{"compound": "CdCsSb", "space_group": "P4/nmm, No. 129", "method": "vdW-DF-cx", "elastic stiffness c33 [GPa]": 32.81, "elastic stiffness c44 [GPa]": 6.97, "νH": 0.278, "vL (polycrystal) [km/s]": 2.530, "polycrystalline shear wave velocity [km/s]": 1.404, "θD from the mean sound velocity [K]": 141.3}